Computed values

DFT-r2SCAN run on Hf2RhGe2 [C2/m] finished: unscreened plasma frequency = 3.00 eV, rms electron group velocity at E_F = 4.14 ×10⁵ m/s, ρ·λ = 23.8 ×10⁻¹⁶ Ω m², ħω_p,min = 2.61 eV, maximum plasma frequency = 3.55 eV, resistivity scaling figure of merit ρλ for the best axis = 17.8 ×10⁻¹⁶ Ω m²
DFT-r2SCAN run on CaAuSn intermetallic [Imm2, no. 44] finished: unscreened plasma frequency = 3.49 eV, rms electron group velocity at E_F = 5.66 ×10⁵ m/s, ρ·λ = 26.2 ×10⁻¹⁶ Ω m², ħω_p,min = 3.25 eV, maximum plasma frequency = 3.79 eV, resistivity scaling figure of merit ρλ for the best axis = 17.3 ×10⁻¹⁶ Ω m²
DFT-r2SCAN run on CaGa8 intermetallic [I4/mmm, no. 139] finished: unscreened plasma frequency = 6.44 eV, rms electron group velocity at E_F = 9.70 ×10⁵ m/s, ρ·λ = 12.3 ×10⁻¹⁶ Ω m², ħω_p,min = 5.88 eV, maximum plasma frequency = 7.44 eV, resistivity scaling figure of merit ρλ for the best axis = 9.85 ×10⁻¹⁶ Ω m²
DFT-r2SCAN run on ScNiSn2 intermetallic [Cmcm, no. 63] finished: unscreened plasma frequency = 3.71 eV, rms electron group velocity at E_F = 5.16 ×10⁵ m/s, ρ·λ = 19.6 ×10⁻¹⁶ Ω m², ħω_p,min = 2.86 eV, maximum plasma frequency = 4.13 eV, resistivity scaling figure of merit ρλ for the best axis = 15.8 ×10⁻¹⁶ Ω m²
DFT-r2SCAN run on CsTl2C2O6 [P-1, no. 2] finished: unscreened plasma frequency = 1.87 eV, rms electron group velocity at E_F = 4.14 ×10⁵ m/s, ρ·λ = 59.0 ×10⁻¹⁶ Ω m², ħω_p,min = 0.08 eV, maximum plasma frequency = 2.37 eV, resistivity scaling figure of merit ρλ for the best axis = 37.5 ×10⁻¹⁶ Ω m²
DFT-r2SCAN run on NbMn4Rh intermetallic [F-43m, no. 216] finished: unscreened plasma frequency = 1.80 eV, rms electron group velocity at E_F = 1.75 ×10⁵ m/s, ρ·λ = 30.4 ×10⁻¹⁶ Ω m²
DFT-r2SCAN run on TmRu2 [P63/mmc] finished: unscreened plasma frequency = 3.93 eV, rms electron group velocity at E_F = 3.19 ×10⁵ m/s, ρ·λ = 11.1 ×10⁻¹⁶ Ω m², ħω_p,min = 3.59 eV, maximum plasma frequency = 4.54 eV, resistivity scaling figure of merit ρλ for the best axis = 7.61 ×10⁻¹⁶ Ω m²
DFT-r2SCAN run on VCrMnGa intermetallic [F-43m, no. 216] finished: unscreened plasma frequency = 1.42 eV, rms electron group velocity at E_F = 2.69 ×10⁵ m/s, ρ·λ = 68.8 ×10⁻¹⁶ Ω m², transport spin polarization P_t = -13 %
DFT-r2SCAN run on Ca2RhAg3 intermetallic [R-3m, no. 166] finished: unscreened plasma frequency = 4.47 eV, rms electron group velocity at E_F = 6.47 ×10⁵ m/s, ρ·λ = 16.6 ×10⁻¹⁶ Ω m², ħω_p,min = 4.39 eV, maximum plasma frequency = 4.51 eV, resistivity scaling figure of merit ρλ for the best axis = 16.6 ×10⁻¹⁶ Ω m²
DFT-r2SCAN run on Sr2SiN2 [Cmce] finished: unscreened plasma frequency = 1.04 eV, rms electron group velocity at E_F = 3.95 ×10⁵ m/s, ρ·λ = 199 ×10⁻¹⁶ Ω m², ħω_p,min = 0.25 eV, maximum plasma frequency = 1.65 eV, resistivity scaling figure of merit ρλ for the best axis = 84.1 ×10⁻¹⁶ Ω m²
DFT-r2SCAN run on In2Al [I4/mcm] finished: unscreened plasma frequency = 8.70 eV, rms electron group velocity at E_F = 13.0 ×10⁵ m/s, ρ·λ = 8.73 ×10⁻¹⁶ Ω m², ħω_p,min = 8.61 eV, maximum plasma frequency = 8.88 eV, resistivity scaling figure of merit ρλ for the best axis = 8.55 ×10⁻¹⁶ Ω m²
DFT-r2SCAN run on ErCuP2 [Pnma] finished: unscreened plasma frequency = 2.82 eV, rms electron group velocity at E_F = 6.68 ×10⁵ m/s, ρ·λ = 44.1 ×10⁻¹⁶ Ω m², ħω_p,min = 1.06 eV, maximum plasma frequency = 3.96 eV, resistivity scaling figure of merit ρλ for the best axis = 24.6 ×10⁻¹⁶ Ω m²